DFT results

formula; space group; method; formation energy [eV per atom]
Cu₂VZn; #123; MACE-MPA-0 (machine-learned potential); 0.01
Ca₂Cl₂S; #164; vdW-DF3-opt2; -2.53
CuV; #221; GGA-PBEsol; 0.29
LaPt4Pd; P-6m2; PET-MAD-S 1.6 (machine-learned potential); -0.82